Task: estimate the r²SCAN+D3(BJ) result for a neutral vacant Se site (Va_Se) in trigonal TiSnS3Se (space group P3m1, No. 156) (cell size N_atoms = 24).
Answer: average outward breathing displacement of the defect's nearest neighbours -0.044 angstrom and maximum host-atom displacement 0.647 angstrom

Task: estimate the PBEsol result for a sheet of HfTe2.
Answer: N(E) within ~0.4 eV of EF 0.225 states/eV per atom

Task: estimate the r²SCAN result for a (101) film of NiFe (about 10 Å thick ({111} on the underlying cubic axes)).
Answer: N(E) within ~0.2 eV of EF 0.713 states/eV per atom, spin polarization around the Fermi energy -58.29 % and maximum local spin moment 3.121 μ_B

Task: estimate the r²SCAN result for Ga substituting for Sn (Ga_Sn) (next to 6 Se) in a sheet of Sn2Se3S (1 out of 12) (remark: doubtful).
Answer: net magnetic moment of the simulation cell (spin only) 0.975 μ_B

Q: What does PBEsol give for Ge substituting for Ga (Ge_Ga) (site 3 of 6) in trigonal Ga3N2P (space group P3m1, No. 156) (1 out of 18)?
A: The N(E) within ~0.4 eV of EF is 0.114 states/eV per atom.

Q: What does PBE give for a (001) slab of monoclinic HfZrO4 (space group P2_1/c, No. 14) (film 10.7 angstroms in thickness)?
A: The ionization potential (IP) is 6.54 eV.

Task: estimate the HSE06@PBE result for a 2D sheet of trigonal Mg3ICl5 (space group P31m, No. 157) (2-layer) (remark: doubtful).
Answer: ionization potential (IP) 7.87 eV

Q: What does PBEsol give for a (101) slab of tetragonal VSb2 (space group I4/mcm, No. 140) (film 6.3 angstroms in thickness)?
A: The work function Φ is 4.38 eV.

Task: estimate the MACE-MPA-0 (machine-learned potential) result for cubic RbBiO3 (space group Pm-3m, No. 221).
Answer: longitudinal acoustic velocity (polycrystalline average) 4.405 km s⁻¹, S-wave velocity of the polycrystalline material 2.606 km s⁻¹ and θD from elastic constants 337.1 K

Task: estimate the HSE06@PBE result for a (001) slab of alpha-cristobalite GeO2 (space group P4_12_12, No. 92) (film 5.4 angstroms in thickness).
Answer: ionization potential (IP) 9.45 eV

Q: What does PBEsol give for a (110) slab of D03 Fe3Ga (film 8.0 angstroms in thickness)?
A: The work function Φ is 4.82 eV.

Q: What does PBE give for trigonal VMoN2 (space group P-3m1, No. 164)?
A: The N(E) within ~0.2 eV of EF is 0.471 states/eV per atom and the mean Fermi velocity ⟨vF⟩ is 4.896 10⁵ m/s.

Task: estimate the rSCAN result for NaBaIn3P4 (space group P-43m) (remark: doubtful: the gap is so narrow that the bands may be crossed or inverted).
Answer: calculated Eg 0.12 eV

Task: estimate the MACE-MPA-0 (machine-learned potential) result for Sr2TiSnO6 (space group P4/mmm).
Answer: volume per atom 13.0 A^3/atom

Task: estimate the EAM (force field) result for a (010) slab of monoclinic TiAl (space group C2/m, No. 12) (film 13.2 angstroms in thickness).
Answer: γ_surf 1.22 J/m²

Task: estimate the r²SCAN result for a (100) slab of t-ZrO2 (film 9.1 angstroms in thickness) (remark: doubtful: it includes the strain energy of another functional's geometry).
Answer: γ_surf 1.63 J/m²
Measurements on ZrO2 (tetragonal, P42/nmc) find a mean surface energy of 0.9 J/m² (nanostructure, surface enthalpy, nanocrystalline samples, area from XRD crystallite size, oxide melt solution calorimetry).

Q: What does PET-MAD-S 1.6+D3(BJ) (machine-learned potential) give for 2H-ZnS?
A: The ΔEf is -1.06 eV/atom.
In experiments on ZnS (phase not stated), the formation enthalpy is -205.6 kJ/mol (298 K).

Q: What does WC give for Pt2CoNiCu4Al8 (space group Fmm2)?
A: The N(E) within ~0.4 eV of EF is 0.306 states/eV per atom.

Task: estimate the revPBE result for trigonal BaCd2SbBi (space group P3m1, No. 156) (remark: doubtful: it includes the strain energy of another functional's geometry).
Answer: ΔEf -0.51 eV/atom

Task: estimate the PBE result for rhombohedral MgBe4Au3 (space group R3, No. 146).
Answer: N(E) within ~0.4 eV of EF 0.211 states/eV per atom

Task: estimate the PBE+D3(BJ) result for a neutral Se-on-Sn antisite in SnGeSSe3 (space group P3m1) (24-atom cell).
Answer: average outward breathing displacement of the defect's nearest neighbours -0.036 angstrom and maximum host-atom displacement 0.044 angstrom

Q: What does r²SCAN+D3(BJ) give for a 2D sheet of monoclinic AlCl3 (space group C2/m, No. 12) (2-layer)?
A: The direction-averaged hole mass mh (harmonic mean) is 1.816 m0.

Task: estimate the RPBE result for Al substituting for Si (Al_Si) (next to 1 Ge and 3 Si) in trigonal GeSi3 (space group P3m1, No. 156) (1 out of 27) (remark: doubtful).
Answer: ΔE_sub 0.43 eV

Q: What does r²SCAN give for gahnite (ZnAl2O4)?
A: The calculated Eg is 4.51 eV.

Q: What does PBE give for a (010) slab of orthorhombic CrWB2 (space group Amm2, No. 38) (film 4.5 angstroms in thickness) (remark: doubtful)?
A: The work function Φ is 4.52 eV.

Q: What does PBE give for a (10-10) slab of trigonal Al6SbAs5 (space group P31m, No. 157) (film 18.3 angstroms in thickness)?
A: The calculated direct gap Eg,dir is 1.466 eV.

Q: What does HSE06 give for orthorhombic NaLiCr2F8 (space group Immm, No. 71)?
A: The calculated maximum gap around the Fermi energy is 5.044 eV, the calculated electronic gap between occupied and empty levels is 5.044 eV and the maximum local spin moment is 2.392 μ_B.

Q: What does GFN1-xTB (tight binding) give for triclinic Ge3Si (space group P-1, No. 2)?
A: The calculated electronic gap between occupied and empty levels is 0.156 eV.

Q: What does HSE06@PBE give for a (10-10) slab of w-AlN (film 13.5 angstroms in thickness)?
A: The calculated Eg is 3.98 eV.
Measurements on bulk AlN (2H, P63mc) find a band gap of 6.2 eV (direct).

Task: estimate the PET-OMat-S (machine-learned potential) result for Ag3Au2Bi (space group R32).
Answer: volume per atom 20.0 A^3/atom

Task: estimate the AM05 result for CsH2AsO4 (space group P21/m) (remark: doubtful).
Answer: direction-averaged hole mass mh (harmonic mean) 5.526 m0

Task: estimate the RPBE result for a (10-10) slab of trigonal Pb3S2Se (space group P-3m1, No. 164) (film 3.7 angstroms in thickness).
Answer: ionization potential (IP) 4.15 eV